DFT results

When SiHOH(ads) → SiOH(ads) + H(ads) on the Ru(10-11) surface is calculated with r²SCAN+rVV10//rev-vdW-DF2 (remark: not checked against measurements), the reaction energy relative to isolated adsorbed species, without coadsorbate interactions is -0.92 eV. We ran rev-vdW-DF2 on the reaction CH4* → CH3* + H* on Mo(111) (remark: not checked against measurements) and found that its reaction energy relative to isolated adsorbed species, without coadsorbate interactions is -0.36 eV. We ran ωB97M-V//r²SCAN+rVV10 on the reaction OH* + AcOH → OAc* + H2O (AcOH = acetic acid) on methylated amorphous SiO2 as a model for SiOCH, with 2.8 Si–CH3 nm⁻² and 1.4 OH nm⁻² (1.45 nm² supercell) (remark: not checked against measurements; one patch of a glass that a learned potential made; the slab may have a lower form) and found that its reaction energy from the separated reactants to the adsorbed products is -0.33 eV, its reaction energy between isolated reactants and isolated products is 0.04 eV and its desorption energy E_des of the gas-phase product is 0.37 eV.